DFT results

With r²SCAN, we obtain for Ba5Ge4 (C2/m, No. 12) a reflectivity (450 nm) of 42 %, a reflectivity (550 nm) of 42 %, a reflectivity (633 nm) of 44 % and a reflectivity (650 nm) of 45 %. Calculations on MnHfSb2O8 (Cmmm, No. 65) with r2SCAN+U yield a minimum Sb–O interatomic distance of 1.95 Å, a minimum Hf–O interatomic distance of 2.05 Å and a minimum Mn–O interatomic distance of 2.15 Å. Calculations on Ca4AlN (Cmcm, No. 63) with r2SCAN+rVV10 yield an orbital-resolved DOS at EF for Ca 3d (eV⁻¹ per Ca atom) of 0.29, an orbital-resolved DOS at EF for Al 3p (eV⁻¹ per Al atom) of 0.76 and an orbital-resolved DOS at EF for N 2p (eV⁻¹ per N atom) of 0.029. With r2SCAN+U, we obtain for Ni2GaO4 (Fd-3m, No. 227) an absorptive part of the interband relative permittivity at 3 eV of 1.1 and an absorptive part of the interband relative permittivity at 5 eV of 3.4. With r2SCAN+rVV10, we obtain for Fr2LiNbS4 (P-1) a calculated VBM–CBM gap of 2.78 eV. Calculations on CaInPuBr6 (P-31c, No. 163) with HSE yield a calculated smallest direct gap of 2.69 eV. With r2SCAN+rVV10 shifted to the HSE06 gap, we obtain for Zn2(BO3)(OH)·H2O (P1) a direct optical absorption onset E_onset at 1 μm⁻¹ of 5.60 eV, a calculated absorption threshold measured from the band-gap energy of 0.41 eV, a direct optical absorption onset E_onset at 10 μm⁻¹ of 6.76 eV, an absorption coefficient at 589 nm from direct transitions of 0.00 per μm and an ideal solar conversion efficiency of a 0.5 micron thick PV cell without phonon-assisted absorption of 0.0 %. With r²SCAN, we obtain for PtSbSe (P213, No. 198) an average Bader volume of Pt of 21.4 Å³, an average Bader volume of Sb of 21.3 Å³ and an average Bader volume of Se of 22.6 Å³. With r²SCAN, we obtain for Zr3Mn8Si (Cm) an orbital-resolved DOS at EF for Zr 4d (eV⁻¹ per Zr atom) of 0.54, an orbital-resolved DOS at EF for Mn 3d (eV⁻¹ per Mn atom) of 0.44 and an orbital-resolved DOS at EF for Si 3p (eV⁻¹ per Si atom) of 0.13. Calculations on C8H20N2O9 (C2/c, No. 15) with r2SCAN+rVV10 yield an E_f of -0.68 eV atom⁻¹. Calculations on Y5ZnS4 (I4/m, No. 87) with r²SCAN (remark: metallic, and in good metals electrons carry most of the heat) yield a bulk/shear modulus ratio of 1.60, a longitudinal speed of sound of 5.66 km s⁻¹, a vt of 3.31 km s⁻¹, a vm of 3.67 km s⁻¹, a Debye temperature θD of 390 K and a glass limit of κ_lat of 0.87 W/m-K. Calculations on spinel ZnCr2Se4 with r²SCAN yield a mean combined spin moment of each Cr atom and the polarization it induces of 3 μB.